| Compound | Symmetry | Case | Method | Remark | Result |
|---|---|---|---|---|---|
| B2Cu2S3Se | C2, No. 5 | substitutional F on the Se site | r2SCAN with HSE06 band edges | - | zero-phonon line for hole capture in charge state 0 1.53 eV; relaxation energy E_rel (hole capture, initial charge 0) 0.30 eV; mean phonon energy ħω for hole capture at q = 0 53 meV; Huang–Rhys factor S (lower bound, hole capture, q = 0) 5.7; classical hole capture barrier from the configuration coordinate diagram (initial charge 0) 1.25 eV; luminescence band maximum for radiative capture of a hole by the defect with charge 0 1.23 eV |
| AgS4Ta2 | P-3m1, No. 164 | - | r2SCAN+rVV10 | - | formation energy per atom -1.00 eV/atom |
| rutile GeO2 | P42/mnm | As on Ge's site next to a vacancy of O | PBE0 | - | association energy (As_Ge^{•} + V_O^{••} ⇌ (As_Ge–V_O)^{•••}, isolated defects minus complex) -0.79 eV; association energy (As_Ge^{•} + V_O^{×} ⇌ (As_Ge–V_O)^{•}, isolated defects minus complex) 1.48 eV; association energy (As_Ge′ + V_O^{×} ⇌ (As_Ge–V_O)′, isolated defects minus complex) 1.43 eV |
| B2MoO9Pr2 | P-1, No. 2 | substitutional F on the O site, 2i site at (0.36, 0.06, 0.38) | r2SCAN with HSE06 band edges | - | zero-phonon line for hole capture in charge state 0 3.32 eV; relaxation energy E_rel (hole capture, initial charge 0) 1.05 eV; mean phonon energy ħω for hole capture at q = 0 78 meV; Huang–Rhys factor S (lower bound, hole capture, q = 0) 13.5; classical hole capture barrier from the configuration coordinate diagram (initial charge 0) 1.24 eV; luminescence band maximum for radiative capture of a hole by the defect with charge 0 2.28 eV |
| cristobalite-type boron arsenate | - | As-on-B antisite, in the growth limit that most favours this defect | r2SCAN with HSE06 band edges | further charges may be stable | defect formation energy at the valence band maximum (q = +2) -3.93 eV; defect formation energy at the valence band maximum (q = +1) -0.96 eV; defect formation energy at the valence band maximum (q = 0) 2.10 eV |
| two-layer pseudowollastonite (calcium metasilicate) | C2/c, No. 15 | Si self-interstitial | r2SCAN with HSE06 band edges | further charges may be stable | zero-phonon line for hole capture in charge state 0 4.50 eV; relaxation energy E_rel (hole capture, initial charge 0) 1.60 eV; mean phonon energy ħω for hole capture at q = 0 72 meV; Huang–Rhys factor S (lower bound, hole capture, q = 0) 22.4; classical hole capture barrier from the configuration coordinate diagram (initial charge 0) 1.31 eV; luminescence band maximum for radiative capture of a hole by the defect with charge 0 2.90 eV |
| chalcopyrite ZnSiAs2 | I-42d | As vacancy | r2SCAN with HSE06 band edges | - | (3-/2-) level relative to the valence band maximum 1.73 eV; (3-/2-) level's depth below the conduction band minimum 0.04 eV |
| Sb2Sr | P2_1/m, No. 11 | neutral Sr vacancy, Sr-rich limit | r2SCAN+rVV10 | - | unrelaxed defect formation energy 3.43 eV; total moment difference (final − initial) 0.0 μB |